Simulation summary

Q: What does PET-OMat-S (machine-learned potential) give for Hf1 N3 V1 Zr1 in P3m1 (remark: not the ground state)?
A: The softest optical mode frequency at q = 0 (negative if unstable) is 115.1 cm⁻¹.

Q: What does MACE-MPA-0 (machine-learned potential) give for ZrTiW2N2 in Amm2?
A: The softest optical mode frequency at q = 0 (negative if unstable) is -36.18 cm⁻¹.